Computed values

RuNiGeSi in P2<sub>1</sub>, No. 4 / GGA-PBEsol / smallest interatomic separation 2.389 Å
TaAsP in C2/m / GGA-PBEsol / smallest interatomic separation 2.387 Å
Ba<sub>2</sub>LaTaO<sub>6</sub> in C2/m, No. 12 / GGA-PBEsol / smallest interatomic separation 2.000 Å
ZrTi<sub>3</sub>N<sub>4</sub> in C2/m, No. 12 / GGA-PBE / smallest interatomic separation 2.077 Å
InScO<sub>3</sub> in C2/m, No. 12 / GGA-PBEsol / smallest interatomic separation 1.985 Å
HfTiS<sub>4</sub> in Pc, No. 7 / GGA-PBE / smallest interatomic separation 2.347 Å
YScIn<sub>2</sub>N<sub>4</sub> in C2/m, No. 12 / GGA-PBEsol / smallest interatomic separation 2.274 Å
ZnSnO<sub>3</sub> in C2/m, No. 12 / GGA-PBE / smallest interatomic separation 1.935 Å